According to HISS, interstitial H near the interface of Al2O3 on As-terminated In0.5Ga0.5As(001) (9.2 Å into the In0.5Ga0.5As from interface 1, the upper As-terminated (001) face of In0.5Ga0.5As against Al2O3, bonded to 1 As + 1 In at charge +1, bonded to 1 Ga at charge -1) (remark: one site in one model; a metastable level in HSE06; its depth differs with its charge; the same calculation in HSE06 missed its lab check) has a transition level above valence band of In0.5Ga0.5As (0/-1) of 0.60 eV.